DFT results

With LAK, we obtain for Hg2Bi [P6/mmm] (remark: doubtful) an electronic density of states near the Fermi level (within about 0.2 eV) of 0.490 states/eV per atom.

With r²SCAN, we obtain for AuCuO2 [R-3m] an electronic density of states near the Fermi level (within about 0.2 eV) of 0.461 states/eV per atom and an average electron speed at the Fermi level of 3.460 10⁵ m/s.